{"formula": "C10H8Br2CdCl2N2", "sg": "P21/c", "xc": "r²SCAN+rVV10", "electrons per atom (filled shells, N 2p)": 3.6, "band centre from the valence band top (filled shells, N 2p) [eV]": -3.89, "electrons per atom (filled shells, H 1s)": 0.7, "band centre from the valence band top (filled shells, H 1s) [eV]": -5.61, "electrons per atom (filled shells, Cd 4d)": 10, "band centre from the valence band top (filled shells, Cd 4d) [eV]": -6.21}
{"formula": "Ag2 Ga1 Sc1 Se4", "sg": "I-4, no. 82", "xc": "r²SCAN+rVV10", "electrons per atom (filled shells, Ga 4p)": 1.7, "electrons per atom (filled shells, Se 4p)": 4.7, "band centre from the valence band top (filled shells, Se 4p) [eV]": -2.35}
{"formula": "Al1 Ba2 La1 Se5", "sg": "Cmc21, no. 36", "xc": "r²SCAN+rVV10", "electrons per atom (filled shells, Ba 5p)": 6.0, "band centre from the valence band top (filled shells, Ba 5p) [eV]": -12.05, "electrons per atom (filled shells, La 5d)": 1.8, "electrons per atom (filled shells, La 4f)": 0.2, "band centre from the valence band top (filled shells, La 4f) [eV]": -0.84, "electrons per atom (filled shells, Al 3p)": 1.7}
{"formula": "Cl2 Ir1 P1", "sg": "P3m1, no. 156", "xc": "r²SCAN+rVV10", "electrons per atom (filled shells, Ir 5d)": 7.9, "band centre from the valence band top (filled shells, Ir 5d) [eV]": -1.89, "electrons per atom (filled shells, P 3p)": 3.0, "electrons per atom (filled shells, Cl 3p)": 5.3, "band centre from the valence band top (filled shells, Cl 3p) [eV]": -2.87}
{"formula": "IrAsBr2", "sg": "P3m1", "xc": "r²SCAN+rVV10", "electrons per atom (filled shells, Br 4p)": 5.2, "band centre from the valence band top (filled shells, Br 4p) [eV]": -2.56}
{"formula": "B4 Mo1 Sc1", "sg": "Immm, no. 71", "xc": "r²SCAN", "electrons per atom (filled shells, Sc 3d)": 2.0, "band centre from the Fermi level (filled shells, Sc 3d) [eV]": -3.95, "electrons per atom (filled shells, Mo 4d)": 5.1, "band centre from the Fermi level (filled shells, Mo 4d) [eV]": -3.73, "electrons per atom (filled shells, B 2p)": 2.5, "band centre from the Fermi level (filled shells, B 2p) [eV]": -5.35}
{"formula": "Ag1 Sn1 Te3 Y1", "sg": "Cmcm, no. 63", "xc": "r²SCAN+rVV10", "electrons per atom (filled shells, Te 5s)": 1.8, "band centre from the valence band top (filled shells, Te 5s) [eV]": -11.12, "electrons per atom (filled shells, Te 5p)": 4.5, "band centre from the valence band top (filled shells, Te 5p) [eV]": -2.49}
{"formula": "Ge1 Pt5 V1", "sg": "P4/mmm, no. 123", "xc": "r²SCAN", "electrons per atom (filled shells, V 3d)": 3.7, "band centre from the Fermi level (filled shells, V 3d) [eV]": -2.48, "electrons per atom (filled shells, Pt 5d)": 9.0, "band centre from the Fermi level (filled shells, Pt 5d) [eV]": -3.79, "electrons per atom (filled shells, Ge 4s)": 1.4, "band centre from the Fermi level (filled shells, Ge 4s) [eV]": -10.22}
{"formula": "As4 Co1 Ir3 La2", "sg": "P-4m2, no. 115", "xc": "r²SCAN", "electrons per atom (filled shells, Ir 5d)": 8.0, "band centre from the Fermi level (filled shells, Ir 5d) [eV]": -3.12, "electrons per atom (filled shells, As 4s)": 1.5, "band centre from the Fermi level (filled shells, As 4s) [eV]": -12.06, "electrons per atom (filled shells, As 4p)": 3.5, "band centre from the Fermi level (filled shells, As 4p) [eV]": -4.54}
{"formula": "B1 Pd6 Sn1 Sr2", "sg": "R-3m, no. 166", "xc": "r²SCAN", "electrons per atom (filled shells, Pd 4d)": 9.4, "band centre from the Fermi level (filled shells, Pd 4d) [eV]": -3.00, "electrons per atom (filled shells, Sn 5s)": 1.4, "band centre from the Fermi level (filled shells, Sn 5s) [eV]": -8.01, "electrons per atom (filled shells, Sn 5p)": 3.1, "band centre from the Fermi level (filled shells, Sn 5p) [eV]": -2.89}
{"formula": "Al2Se3", "sg": "Imm2", "xc": "r²SCAN+rVV10", "electrons per atom (filled shells, Al 3p)": 1.6, "electrons per atom (filled shells, Se 4p)": 4.6, "band centre from the valence band top (filled shells, Se 4p) [eV]": -3.15}
{"formula": "Eu1 Ge1 Se4 Sr1", "sg": "Ama2, no. 40", "xc": "r²SCAN+rVV10", "electrons per atom (filled shells, Eu 5d)": 1.3, "electrons per atom (filled shells, Eu 4f)": 7.0, "band centre from the valence band top (filled shells, Eu 4f) [eV]": -0.07, "electrons per atom (filled shells, Ge 4s)": 1.3, "band centre from the valence band top (filled shells, Ge 4s) [eV]": -10.78, "electrons per atom (filled shells, Ge 4p)": 2.2}
{"formula": "Cd1 Cl1 H1 O1", "sg": "P63mc, no. 186", "xc": "r²SCAN+rVV10", "electrons per atom (filled shells, Cd 4d)": 10, "band centre from the valence band top (filled shells, Cd 4d) [eV]": -6.11, "electrons per atom (filled shells, O 2p)": 5.2, "band centre from the valence band top (filled shells, O 2p) [eV]": -2.71, "electrons per atom (filled shells, H 1s)": 0.3, "band centre from the valence band top (filled shells, H 1s) [eV]": -5.23}
{"formula": "Sr8P5Cl", "sg": "I-4", "xc": "r²SCAN+rVV10", "electrons per atom (filled shells, P 3p)": 5.0, "band centre from the valence band top (filled shells, P 3p) [eV]": -1.05, "electrons per atom (filled shells, Cl 3p)": 5.7, "band centre from the valence band top (filled shells, Cl 3p) [eV]": -5.54}
{"formula": "Ca1 In2 Sb1", "sg": "I-4m2, no. 119", "xc": "r²SCAN+rVV10", "electrons per atom (filled shells, In 5s)": 1.5, "band centre from the Fermi level (filled shells, In 5s) [eV]": -4.69, "electrons per atom (filled shells, In 5p)": 2.0, "band centre from the Fermi level (filled shells, In 5p) [eV]": -3.04, "electrons per atom (filled shells, Sb 5s)": 1.7, "band centre from the Fermi level (filled shells, Sb 5s) [eV]": -8.93}
{"formula": "Ag7 Ga3", "sg": "C2/m, no. 12", "xc": "r²SCAN", "electrons per atom (filled shells, Ag 4d)": 9.8, "band centre from the Fermi level (filled shells, Ag 4d) [eV]": -5.20, "electrons per atom (filled shells, Ga 4s)": 1.4, "band centre from the Fermi level (filled shells, Ga 4s) [eV]": -6.38, "electrons per atom (filled shells, Ga 4p)": 2.5, "band centre from the Fermi level (filled shells, Ga 4p) [eV]": -3.50}
{"formula": "As1 Sn3 Te2", "sg": "C2/c, no. 15", "xc": "r²SCAN+rVV10", "electrons per atom (filled shells, Sn 5s)": 1.8, "band centre from the Fermi level (filled shells, Sn 5s) [eV]": -6.33, "electrons per atom (filled shells, Sn 5p)": 2.0, "electrons per atom (filled shells, As 4s)": 1.7, "band centre from the Fermi level (filled shells, As 4s) [eV]": -10.67, "electrons per atom (filled shells, As 4p)": 3.6}
{"formula": "K3 O6 Pa1 Sr2", "sg": "C2/m, no. 12", "xc": "r²SCAN", "electrons per atom (filled shells, O 2p)": 5.0, "band centre from the valence band top (filled shells, O 2p) [eV]": -1.07}
{"formula": "In2 La6 Rh1 Ru1", "sg": "R-3, no. 148", "xc": "r²SCAN", "electrons per atom (filled shells, La 5d)": 2.0, "band centre from the Fermi level (filled shells, La 5d) [eV]": -1.87, "electrons per atom (filled shells, La 4f)": 0.2, "band centre from the Fermi level (filled shells, La 4f) [eV]": -1.78, "electrons per atom (filled shells, Ru 4d)": 7.4, "band centre from the Fermi level (filled shells, Ru 4d) [eV]": -2.62}
{"formula": "Ac1 O6 Tl1 U1", "sg": "P-31c, no. 163", "xc": "r²SCAN", "electrons per atom (filled shells, Ac 5f)": 0.4, "band centre from the valence band top (filled shells, Ac 5f) [eV]": -1.64, "electrons per atom (filled shells, U 6d)": 1.7, "band centre from the valence band top (filled shells, U 6d) [eV]": -3.04, "electrons per atom (filled shells, U 5f)": 2.5, "band centre from the valence band top (filled shells, U 5f) [eV]": -1.63}
{"formula": "RbZnIBr2", "sg": "P21/m", "xc": "r²SCAN+rVV10", "electrons per atom (filled shells, Rb 4p)": 6.0, "band centre from the valence band top (filled shells, Rb 4p) [eV]": -9.34, "electrons per atom (filled shells, Zn 3d)": 10, "band centre from the valence band top (filled shells, Zn 3d) [eV]": -5.54, "electrons per atom (filled shells, I 5p)": 5.6, "band centre from the valence band top (filled shells, I 5p) [eV]": -0.77}
{"formula": "Ba8 Pd1 Zn2", "sg": "C2/m, no. 12", "xc": "r²SCAN", "electrons per atom (filled shells, Ba 5p)": 6.0, "band centre from the Fermi level (filled shells, Ba 5p) [eV]": -14.46, "electrons per atom (filled shells, Pd 4d)": 9.7, "band centre from the Fermi level (filled shells, Pd 4d) [eV]": -2.54, "electrons per atom (filled shells, Zn 3d)": 10, "band centre from the Fermi level (filled shells, Zn 3d) [eV]": -7.07}
{"formula": "SrLa4ON4", "sg": "I4/m", "xc": "r²SCAN", "electrons per atom (filled shells, N 2p)": 4.1, "band centre from the valence band top (filled shells, N 2p) [eV]": -1.10}
{"formula": "B1 Ni6 Zn2", "sg": "Fm-3m, no. 225", "xc": "r²SCAN", "electrons per atom (filled shells, Ni 3d)": 8.9, "band centre from the Fermi level (filled shells, Ni 3d) [eV]": -1.75, "electrons per atom (filled shells, Zn 3d)": 10, "band centre from the Fermi level (filled shells, Zn 3d) [eV]": -6.94, "electrons per atom (filled shells, B 2p)": 2.8, "band centre from the Fermi level (filled shells, B 2p) [eV]": -4.76}